Simulation summary

formula; symmetry; case; functional; remark; result
Rh5Pt3; P4/mmm; (1 1 0) facet, film thickness 9.6 Å; HSEsol; -; calculated band gap 0.00 eV
V2MnBr6; C2/m; sheet, 2 layers; r2SCAN; not the ground state; ionization potential 5.26 eV
Ga6Te2Se3S; Cm; 2D slab, 1-layer-thick film; r2SCAN+D3(BJ); -; formation energy -0.52 eV/atom
NbNi8; I4/mmm; (1 0 0) facet, film thickness 11.2 Å; r2SCAN; -; magnetic moment 0.37 μB/atom
Fe3Pt2; -; (001) film, about 9 Å thick ({100} on the underlying cubic axes), with Mn for the outermost Fe; MVS; -; "density of states within about 0.2 eV of the Fermi level 0.666 states/eV per atom; spin polarisation near the Fermi level -52.29 %; largest spin moment on one atom 4.096 μB"
SrGaAlSe4; P4/nbm; (1 0 1) facet, film thickness 9.6 Å; PET-OMat-S+D3(BJ) (machine-learned potential); -; surface energy 0.72 J/m2
La3Pd3Ge; Imm2; -; r2SCAN; -; "lattice constant a 4.187 Å; lattice constant b 4.348 Å; lattice constant c 19.07 Å; density 7.734 g/cm³; mean distance to the nearest neighbour 2.817 Å; shortest distance between two atoms 2.487 Å"
Zr3SnTe8; P63mc; neutral tin-on-tellurium antisite (site 4 of 4), supercell of 24 atoms; MS-B86bl; -; density of states within about 0.4 eV of the Fermi level 0.406 states/eV per atom